Computed values

Calculations on Hf3Zr3CoAlIn (space group P-6) with r²SCAN yield a ρ of 9.152 g/cc, an average nearest-neighbour interatomic distance of 2.767 Å, a length of lattice vector a of 7.977 Å, a lattice constant c of 3.325 Å, an avg. distance from In to its 11 NNs of 3.099 Å and an avg. distance from Al to its 11 NNs of 3.013 Å.